Computed values

Ru2Si [Pnma], r2SCAN structure, axes b < a < c
functional: r2SCAN with spin–orbit coupling + Boltzmann transport with a constant mean free path
remark: the same calculation in r2SCAN missed its lab check; a component's sign depends on the scattering that is assumed
low-field Hall coefficient R0 for H ∥ a at T = 295 K: 1.64 ×10⁻¹⁰ m³/C
ordinary low-field Hall coefficient RH for B ∥ b at 295 K (negative for electrons): 1.48 ×10⁻¹⁰ m³/C
ordinary weak-field Hall coefficient at 295 K with the field along the c axis (negative for electron-like carriers): -0.128 ×10⁻¹⁰ m³/C
directionally averaged low-field Hall coefficient R0 at T = 295 K: 0.996 ×10⁻¹⁰ m³/C

indium-doped wurtzite AlN (8.33% of cation sites), (0001) film under +3% biaxial strain, one quasirandom Al44In4N48 supercell, lowest of the unconstrained polarization-reversal paths found, 48 f.u. reversed
functional: HSE06 on r2SCAN+rVV10 geometries
calculated bandgap (at the transition state): 4.0 eV